| Compound | Symmetry | Functional | Remark | Formation enthalpy [eV per atom] |
|---|---|---|---|---|
| Mn₂Bi | P4/nmm | DFT (r2SCAN) | not the ground state; doubtful | 0.06 |
| BaNiSnGe2 | I4mm | WC | doubtful: it includes the strain energy of another functional's geometry | -0.49 |
| ReCrB2 | Amm2 | SOGGA11 | - | -0.26 |
| Au₂SiTe₃ | Cmc2₁ | vdW-DF-cx | - | 0.17 |
| Ta4GaGeC2 | P-6m2 | DFT (r2SCAN) | - | -0.57 |
| SrCaSc₂P₂O₂ | Pm | DFT (LDA) | - | -2.33 |
| V2ZnN | R-3m | optB88-vdW | - | -0.74 |
| SrPtZn | P63/mmc | hybrid DFT (HSE06) | - | -0.75 |